formula & case & method & remark & result \\
\hline
amorphous In-Ga oxide (In:Ga = 2:1) & In atom (bonded to 5 O at 2.04 to 2.28 Å), defect-free, quenched sample 8 & DFT-r2SCAN & such values missed their lab check, which had only other elements; a learned potential made the glass & ¹¹⁵In quadrupolar coupling constant C_Q -186 MHz; asymmetry parameter η of the electric field gradient tensor 0.81 \\
In-Ga-Zn oxide (amorphous, 10:1:1 metal atomic ratio) & In atom (bonded to 5 O; 3.95 Å from the defect) at an O vacancy (charge 0; the missing O was bonded to 2 In and 1 Ga; nearest metals In at 1.7 Å, Ga at 1.8 Å, In at 2.6 Å, Zn at 3.7 Å and Ga at 3.8 Å) & HSE06 on r2SCAN geometries & such values missed their lab check, which had only other elements; a learned potential made the glass & ¹¹⁵In quadrupolar coupling constant C_Q -199 MHz \\
amorphous oxide of In and Zn in the atomic ratio 5:1 & In atom (bonded to 5 O; to 6 O without the defect; 3.08 Å from the defect) at interstitial H (charge -1; as a hydroxyl; nearest metals In at 2.6 Å, In at 2.7 Å, In at 2.7 Å, In at 3.0 Å and In at 3.1 Å) & LAK on r2SCAN geometries & such values missed their lab check, which had only other elements; a learned potential made the glass; it may ionize in a larger cell; metals trap two of the electrons, and in HSE06 such forms are almost never as stable as charge +1; includes a lasting rearrangement of the glass; the sign means little, as η is near 1 & ¹¹⁵In quadrupolar coupling constant C_Q 180 MHz \\
In-Ga-Zn oxide (amorphous, 5:1:3 metal atomic ratio) & In atom (bonded to 5 O; 3.93 Å from the defect) at an O vacancy (charge +2; the missing O was bonded to 2 In and 2 Zn; nearest metals Zn at 1.8 Å, Zn at 2.0 Å, In at 2.4 Å, In at 2.4 Å and Ga at 3.1 Å) & LAK on r2SCAN geometries & such values missed their lab check, which had only other elements; a learned potential made the glass; includes a lasting rearrangement of the glass & ¹¹⁵In quadrupolar coupling constant C_Q 184 MHz \\
amorphous oxide of In and Zn in the atomic ratio 2:1 & In atom (neighbours O at 2.09, 2.10, 2.11, 2.17 and 2.48 Å; H at 1.87 Å; nearest metal Zn at 3.21 Å; 1.87 Å from the defect) at an O vacancy holding two H (charge 0; as two H on metals; the missing O was bonded to 3 In and 1 Zn; nearest metals In at 2.0 Å, In at 2.1 Å, In at 2.4 Å, Zn at 2.7 Å and In at 3.3 Å) & HSE06 on r2SCAN geometries & such values missed their lab check, which had only other elements; a learned potential made the glass & ¹¹⁵In quadrupolar coupling constant C_Q 221 MHz; asymmetry parameter η of the electric field gradient tensor 0.62 \\
amorphous In-Ga-Zn oxide (In:Ga:Zn = 3:2:1) & In atom (bonded to 6 O; 3.77 Å from the defect) at an O vacancy holding one H (charge +1; as H on metal; the missing O was bonded to 1 In, 1 Ga and 1 Zn; nearest metals Ga at 1.8 Å, In at 2.1 Å, Zn at 2.3 Å, Ga at 3.1 Å and In at 3.7 Å) & DFT-r2SCAN & such values missed their lab check, which had only other elements; a learned potential made the glass & ¹¹⁵In quadrupolar coupling constant C_Q -101 MHz; asymmetry parameter η of the electric field gradient tensor 0.41 \\
In-Ga-Zn oxide (amorphous, 2:1:2 metal atomic ratio) & In atom (bonded to 6 O; 2.37 Å from the defect) at an O vacancy (charge +2; the missing O was bonded to 2 In and 1 Zn; nearest metals In at 1.7 Å, In at 2.4 Å, Zn at 2.8 Å, Ga at 3.1 Å and Zn at 3.5 Å) & LAK on r2SCAN geometries & such values missed their lab check, which had only other elements; a learned potential made the glass & ¹¹⁵In quadrupolar coupling constant C_Q -216 MHz \\
In-Ga-Zn oxide (amorphous, 1:1:2 metal atomic ratio) & In atom (with a share of the trapped electrons; neighbours O at 2.16, 2.18, 2.19 and 2.38 Å; nearest metal In at 2.86 Å; 2.07 Å from the defect) at an O vacancy with one H 3.1 Å away (charge -1; as H on metal; the missing O was bonded to 1 In, 1 Ga and 2 Zn; the metals nearest to the vacant site are In at 1.7 Å, In at 2.1 Å, Zn at 2.2 Å, Ga at 2.7 Å and Zn at 3.2 Å) & DFT-r2SCAN & such values missed their lab check, which had only other elements; a learned potential made the glass; metals trap two of the electrons, and in HSE06 such forms are almost never as stable as charge +1; includes a lasting rearrangement of the glass & ¹¹⁵In quadrupolar coupling constant C_Q -252 MHz; asymmetry parameter η of the electric field gradient tensor 0.73 \\